When hafnium diffusion along the coincidence-site-lattice interface between rhodium (111) and titanium-terminated TiN(111) (16:13 coincidence cell, rotation angle 13.9°, TiN strained by -0.4% and -0.4%) is calculated with GGA-PBEsol (remark: the same calculation in r2SCAN missed its lab check; an idealized interface; metastable, as the host can rebuild around the defect), the Hf_Rh–V_Rh pair migration barrier along [-101] is 1.97 eV and the Hf_Rh–V_Rh pair migration barrier along [1-21] is 1.97 eV.